Within PBEsol, Cl on the S site (6-fold site) in Nb3S4 [P63/m, no. 176] (1/16 substitution) (remark: doubtful) is found to have a D(E) averaged from about 0.4 eV below to about 0.4 eV above EF of 0.335 states/eV per atom.
Within PBE, ordered Fe3Zn0.5Hg0.5C [Fm-3m, no. 225] is found to have a D(E) averaged from about 0.4 eV below to about 0.4 eV above EF of 0.931 states/eV per atom, a spin polarisation of the electronic states near the Fermi level of -44.30 % and a maximum local spin moment of 1.489 μ_B.
Within PBE, Rh5Ga2As [Pbam, no. 55] is found to have a D(E) averaged from about 0.4 eV below to about 0.4 eV above EF of 0.536 states/eV per atom.
Within PBE, a neutral missing Pt atom (site 2 of 3) in IrPt7 [Cmmm, no. 65] (32 atoms/cell) is found to have a D(E) averaged from about 0.4 eV below to about 0.4 eV above EF of 1.445 states/eV per atom.
TaCo2Ag [P4/mmm, no. 123] was studied in PBEsol, where its D(E) averaged from about 0.4 eV below to about 0.4 eV above EF equals 0.415 states/eV per atom.
Zr substituting for Pa in Pa3Sb4 [I-43d] (8.33% Zr) was studied in AM05, where its D(E) averaged from about 0.4 eV below to about 0.4 eV above EF equals 2.187 states/eV per atom.
Co on the Ni site in NiCu2Al3 [P2/m, no. 10] (1/4 substitution) was studied in PBE, where its D(E) averaged from about 0.4 eV below to about 0.4 eV above EF equals 0.242 states/eV per atom.
Within PBE+U, neutral interstitial Li in CuZnO2 [P3m1, no. 156] (36 atoms/cell) is found to have a D(E) averaged from about 0.4 eV below to about 0.4 eV above EF of 0.473 states/eV per atom.
Within PBEsol, a neutral missing Ge atom in ZrGeSb [P4/nmm, no. 129] (24 atoms/cell) is found to have a D(E) averaged from about 0.4 eV below to about 0.4 eV above EF of 0.408 states/eV per atom.
Within PBE, HfZrC [Pmn21, no. 31] is found to have a D(E) averaged from about 0.4 eV below to about 0.4 eV above EF of 0.620 states/eV per atom.
Within PW91, Hf2Au [I4/mmm] (under -0.75% of biaxial strain in the (001) plane) is found to have a D(E) averaged from about 0.4 eV below to about 0.4 eV above EF of 0.485 states/eV per atom.
Within PBE, WGeSi [I4mm, no. 107] is found to have a D(E) averaged from about 0.4 eV below to about 0.4 eV above EF of 0.211 states/eV per atom.
Within PBE, B2 RuAl is found to have a D(E) averaged from about 0.4 eV below to about 0.4 eV above EF of 0.735 states/eV per atom.
CaAgGe [P-62m] was studied in LDA, where its D(E) averaged from about 0.4 eV below to about 0.4 eV above EF equals 0.543 states/eV per atom.
Within r2SCAN, a 2D slab of NbW3TeS3Se4 is found to have a D(E) averaged from about 0.4 eV below to about 0.4 eV above EF of 0.398 states/eV per atom and an alloy formation energy referenced to the corresponding NbW3S4Se4 and NbW3Te4Se4 sheets of 9.841 meV atom⁻¹.
Within r2SCAN, S on the N site (next to 3 Mo and 3 W) in ordered W0.25Mo0.75N [P-6m2, no. 187] (25% S substitution) is found to have a D(E) averaged from about 0.4 eV below to about 0.4 eV above EF of 0.523 states/eV per atom.
Within AM05, a neutral Se-on-Si antisite in Sr5Si2Se [P4/mmm] (32-atom cell) is found to have a D(E) averaged from about 0.4 eV below to about 0.4 eV above EF of 0.512 states/eV per atom.
A neutral missing C atom (site 2 of 3) in Zr3Ta2C5 [C2/m, no. 12] (30 atoms/cell) was studied in r²SCAN+SOC, where its D(E) averaged from about 0.4 eV below to about 0.4 eV above EF equals 0.242 states/eV per atom.
A neutral missing Ga atom (site 1 of 3) in Ga3Al3N5P [P3m1, no. 156] (36 atoms/cell) was studied in r2SCAN, where its D(E) averaged from about 0.4 eV below to about 0.4 eV above EF equals 0.218 states/eV per atom.
TiLi [P4/nmm, no. 129] was studied in PW91, where its D(E) averaged from about 0.4 eV below to about 0.4 eV above EF equals 0.772 states/eV per atom.
Within LDA, a neutral missing Mo atom (11-fold site) in Mo3Al8 [C2/m, no. 12] (33 atoms/cell) is found to have a D(E) averaged from about 0.4 eV below to about 0.4 eV above EF of 0.288 states/eV per atom.
Si on the Al site (next to 10 Al and 3 Co) in Co2Al5 [P63/mmc, no. 194] (1/20 substitution) was studied in LDA (remark: doubtful: the average over energy may be far from the value at the Fermi level itself, and can even change the other way), where its D(E) averaged from about 0.4 eV below to about 0.4 eV above EF equals 0.285 states/eV per atom.
Neutral Pt on the Se site in 1T-PtSe2 (27 atoms/cell) was studied in rev-vdW-DF2, where its D(E) averaged from about 0.4 eV below to about 0.4 eV above EF equals 0.236 states/eV per atom.
WTiO4 [P21/c] was studied in optB88-vdW, where its D(E) averaged from about 0.4 eV below to about 0.4 eV above EF equals 0.553 states/eV per atom.
Within rSCAN, a neutral missing P atom in Mg4P2Se [P4/mmm, no. 123] (28 atoms/cell) is found to have a D(E) averaged from about 0.4 eV below to about 0.4 eV above EF of 0.203 states/eV per atom.
Zr2TiN3 [P2/m, no. 10] was studied in optB86b-vdW, where its D(E) averaged from about 0.4 eV below to about 0.4 eV above EF equals 0.397 states/eV per atom.
Li3Ga2 [R-3m, no. 166] was studied in r2SCAN, where its D(E) averaged from about 0.4 eV below to about 0.4 eV above EF equals 0.169 states/eV per atom.
Within r2SCAN, neutral Ag on the Y site in MgYAg [P31m, no. 157] (27 atoms/cell) is found to have a D(E) averaged from about 0.4 eV below to about 0.4 eV above EF of 0.746 states/eV per atom.
LiAgAu2 [F222] was studied in PBEsol, where its D(E) averaged from about 0.4 eV below to about 0.4 eV above EF equals 0.247 states/eV per atom.
CoPdTe4 [P2/m] (under -1.6% of biaxial strain in the (001) plane ({10-10} on the underlying hexagonal axes)) was studied in PBE, where its D(E) averaged from about 0.4 eV below to about 0.4 eV above EF equals 0.424 states/eV per atom.
Within PBE, a neutral Se vacancy (site 3 of 8) in Hf4TiS2Se8 [P3m1] (45-atom cell) is found to have a D(E) averaged from about 0.4 eV below to about 0.4 eV above EF of 0.243 states/eV per atom.
Within r2SCAN, a neutral missing Ta atom in TaWC2 [Pmm2, no. 25] (32 atoms/cell) is found to have a D(E) averaged from about 0.4 eV below to about 0.4 eV above EF of 0.425 states/eV per atom.